Computed values

1. 4H diamond (carbon), ε = +1.6% along [0001], all other strain components zero: GGA-PBEsol lowest q = 0 optical phonon frequency ν_opt (minus sign if imaginary) 386.4 cm⁻¹, one-third of the trace of the high-frequency dielectric tensor 5.907, isotropically averaged refractive index n(λ → ∞) 2.430, optical birefringence (extraordinary minus ordinary) 0.086; vs measured: unstrained C (diamond, Fd-3m): electronic permittivity = 5.7 (from n squared), refractive index = 2.417 (average index); unstrained C (graphite, P63/mmc): size of the birefringence = 0.5 (single crystal)
2. 2H-copper indium oxide (space group P63/mmc), uniaxial strain ε = +3% along [0001]: GGA-PBE lowest q = 0 optical phonon frequency ν_opt (minus sign if imaginary) 44.09 cm⁻¹
3. MoSe4W, 2D slab, +1% in-plane biaxial strain: PET-MAD-S 1.6 (machine-learned potential) lowest q = 0 optical phonon frequency ν_opt (minus sign if imaginary) 99.64 cm⁻¹
4. barium titanate (space group Pm-3m), using the SrTiO3 cell parameters: PET-OMAD-S+D3(BJ) (machine-learned potential) lowest q = 0 optical phonon frequency ν_opt (minus sign if imaginary) 155.7 cm⁻¹